transition-state theory on ωB97M-V//r²SCAN+rVV10 gives the ligand transfer Cl* + Zn(CH3)2 → CH3* + ZnCl(CH3), which hands CH3 to a top Hf atom (originally bonded to 4 O and 3 Cl) on chlorinated monoclinic HfO2(-111), with 9.2 Cl per nm² (1.31 nm² cell) (remark: r2SCAN+rVV10 missed its lab check on barriers; includes the strain of a crowded layer; the products lie above the transition state) a log10 of the rate in s⁻¹ at which a free site reacts over the barrier with the gas at 1 Torr, 150 °C of -6.9, a log10 of the rate in s⁻¹ at which a free site reacts over the barrier with the gas at 1 Torr, 250 °C of -5.4, a log10 of the rate in s⁻¹ at which a free site reacts over the barrier with the gas at 1 Torr, 350 °C of -4.4, a log10(k/s⁻¹) from the adsorbed state at 150 °C of -0.2, a log10(k/s⁻¹) from the adsorbed state at 250 °C of 2.0 and a log10(k/s⁻¹) from the adsorbed state at 350 °C of 3.5. r2SCAN gives a complex of nitrogen-site carbon and nitrogen-site sulfur in wurtzite aluminum nitride (in its lowest form at each charge) (remark: not checked against measurements) a minimum principal component of the elastic dipole tensor for q = 0 (positive = expansive) of 19.0 eV, an intermediate principal elastic dipole component, charge 0 (sign convention: positive = expansive) of 22.2 eV and an elastic dipole tensor, max. principal value (q = 0, > 0 for expansion) of 22.2 eV. HSE06 + one-dimensional multiphonon theory gives a complex of silicon-site carbon and an oxygen vacancy in α-quartz silicon dioxide (net spin 0 μB at charge 0 and 1 μB at charge -1, in a metastable form at charge -1) (remark: from an extrapolated curve; such values missed their lab check badly, and real capture can be far faster) a direct multiphonon electron capture cross-section at 300 K, charge state 0 of 7.8e-19 cm², a direct multiphonon electron capture cross-section at 150 K, charge state 0 of 6.1e-22 cm², a direct multiphonon electron capture cross-section at 450 K, charge state 0 of 1.4e-17 cm², an electron capture coefficient C_n at 300 K by direct multiphonon capture, initial charge state 0 of 1.3e-11 cm³/s and an apparent activation energy for thermally activated electron capture, from σ_n(T) near 300 K, capture at charge 0 of 0.21 eV. RPBE//r²SCAN+rVV10 gives the etch step (*Si)3SiI + HI(g) → (*Si)2SiI2 + *SiH (HI breaking the Si-Si back bond) on Si(111) with a single hydrogen atom chemisorbed on each first-layer silicon atom (1.15 nm² cell) (remark: not checked against measurements) an E_ads of the reactant (negative if bound) of 0.06 eV and an E(product) − E(separated reactants) of 1.33 eV. HSE06 predicts that the tantalum interstitial in 4H-silicon carbide (4H polytype, charge +2, spin 1/2, about Cs symmetry, nucleus: C with 4 Si at 1.88 to 1.89 Å, 4.61 Å from the atom with the most spin, mean of 2 alike) has a ¹³C hyperfine A-tensor eigenvalue closest to zero of 6.60 MHz, an intermediate-magnitude principal value of the ¹³C hyperfine tensor of 6.76 MHz, a largest-magnitude principal value of the ¹³C hyperfine tensor of 8.79 MHz and a core spin-polarisation contribution to the ¹³C Fermi contact term of -0.48 MHz. RPBE on rescaled r²SCAN geometries gives a free-standing (100) slab, 1.28 nm thick, of orthorhombic nickel monosilicide (space group No. 62) (20 atomic layers, both faces Si-terminated and cut 0.87 Å above the next Ni layer, with 5.4 F atoms/nm² adsorbed in an ordered layer on the top face) a density of states at the Fermi energy per conductor atom of 0.495 states/(eV atom). HSE06 gives Mn on Ge's site in alpha-GeSe (space group Pnma) (remark: this charge state isn't settled) a r_min(Mn–Se), charge state q = 0 of 2.57 Å, a distance of the Mn atom from the lattice site, charge 0 of 0.59 Å, a r_min(Mn–Se), charge state q = -2 of 2.57 Å and a distance of the Mn atom from the lattice site, charge -2 of 0.70 Å. r²SCAN molecular dynamics gives the recoil ejection of Ru from the surface of pristine Ru(10-10) (kick 25° from the outward normal at a random open azimuth to the Ru atom, which has 8 Ru-Ru bonds to the surface and is outermost, 0.92 nm² cell at 0 K, one trajectory after a recoil of 11.24 eV) a rise in potential energy 12.9 fs into the simulation of 1.01 eV, a rise in potential energy 25.44 fs into the simulation of 2.22 eV, a rise in potential energy 41.23 fs into the simulation of 3.55 eV, a rise in potential energy 56.03 fs into the simulation of 4.67 eV, a rise in potential energy 75 fs into the simulation of 5.76 eV and a rise in potential energy 98.89 fs into the simulation of 6.70 eV. PBEsol on r²SCAN geometries gives Pt substituted at the Ta position in non-crystalline Ta4N (mean over sites) (remark: not checked against measurements; a learned potential made the glass) a substitutional energy with respect to bulk platinum and bulk tantalum of -0.12 eV. r2SCAN gives Ni at the Σ11 (332)[1-10] STGB in bcc Mo (one solute atom per 0.93 nm²) (remark: not checked against measurements) a solute energy at the most stable free-surface site on either side of the fracture, relative to substitutional solution in bulk Mo (negative = segregates) of -1.31 eV. HSE06 gives an O vacancy near the interface of amorphous HfO2 on amorphous Al2O3 (5.0 Å into the amorphous Al2O3 from interface 1, at a site bonded to 3 Al) (remark: one site in one model) a M_tot (spin) for charge state +2 of 0.00 μB and a minimum Al–Al distance across the vacancy (q = +2) of 3.49 Å. LAK with a full core hole on r²SCAN geometries gives an O atom (neighbours In at 2.04 Å (which has 5 O), In at 2.15 Å (6 O), In at 2.31 Å (6 O)) in amorphous In-Ga oxide (In:Ga = 2:1) (defect-free, quenched sample 3, 1 eV broadening, energy scale calibrated to ZnO's measured peak) (remark: not checked against measurements; a learned potential made the glass) a peak absorption cross section at the oxygen K edge (1st peak out of 3) of 1.06 Mb, a cross section at the 2nd of 3 maxima in the O K-edge NEXAFS of 0.67 Mb and a maximum cross-section of the 3rd of 3 peaks in the O K-edge absorption spectrum of 0.60 Mb. DD-r²SCAN gives a complex of hafnium-site tungsten and the hydrogen interstitial in ordered Hf0.5Zr0.5O2 (space group No. 7) (net spin 2 μB at charge +1 and 1 μB at charge 0, in a metastable form at charge +1) (remark: a lower electronic state was found; one vibration describes it poorly; from an extrapolated curve; such values missed their lab check) a Huang–Rhys factor in charge state 0, starting from the geometry of charge state +1 of 25. r2SCAN gives platinum diffusion by exchange with a vacancy in trigonal diniobium nitride (space group No. 162) (on Nb's site, paired with a vacancy of Nb) (remark: not checked against measurements) a solute–vacancy binding energy (positive = attractive) of 0.28 eV. r²SCAN-D4/SMD//B3LYP-D4 predicts that HF-mediated scission, with H3O⁺ present, of the Ge-Ge σ bond in GeH(GeH3)2-GeH3 in water (cluster model of germanium) (3 further explicit waters, etchant at 1 mol/L, its parts already together, an alternative to the lowest path found, direct path with no adduct) (remark: this method missed its lab check; a structure keeps a stray imaginary mode; ωB97M-V's barriers for Ge and SiGe are far above those from measured etch rates) has an activation free energy at 25 °C (largest rise from the reactants or any earlier minimum) of 180.9 kJ mol⁻¹. PBEsol ΔSCF on r²SCAN+rVV10 geometries predicts that a C atom (bonded to 2 H, N and C) of intact adsorbed (3-dimethylaminopropyl)dimethylindium on am-InGaZnO4 with a surface OH concentration of 6.9 per nm² (coverage 0.86 per nm²) (remark: not checked against measurements; one small patch, and a learned potential made the glass; the surface is metastable, as it has a lower form; partly dissociated, with a bond stretched by over 18%; a bond of the surface opens) has a core-level C 1s binding-energy shift (relative to C bonded to 2 H, N and C in gaseous InMe2(dmp)) of -1.14 eV.